DFT results

## Zr12S6Se17Cl, nanosheet
HSE06 hybrid DFT results
calculated gap between filled and empty levels: 0.000 eV

## ScGeNbO6 in P42nm, neutral Ge vacancy, 36-atom cell
DD-RSH-CAM results
calculated gap between filled and empty levels: 3.071 eV
net spin moment of the cell: 4 μB
largest spin moment on one atom: 0.868 μB

## indium aluminum antimonide In5Al3Sb8 in Cm, neutral native Sb interstitial, simulation box of 48 atoms
HSE06 hybrid DFT results
calculated gap between filled and empty levels: 0.000 eV

## SbSe2, nanosheet
MS0 results
calculated gap between filled and empty levels: 0.000 eV

## chalcopyrite cadmium germanium arsenide in I-42d, substitutional S on the As site, 1 out of 16
GGA-PBEsol results
calculated gap between filled and empty levels: 0.000 eV

## Sc3InN4 in Cmmm, C substituting for N (site 3 of 4), 1 in 16
HSE06 hybrid DFT results
calculated gap between filled and empty levels: 0.000 eV

## Al4P3As in Amm2, neutral As vacancy, simulation box of 32 atoms
GW (G₀W₀@r2SCAN) results
remark: doubtful
calculated gap between filled and empty levels: 0.463 eV

## hafnium zirconium selenide Hf2Zr3Se10 in P-1, substitutional As on the Se site (site 3 of 5), 1 out of 20
vdW-DF-cx results
calculated gap between filled and empty levels: 0.000 eV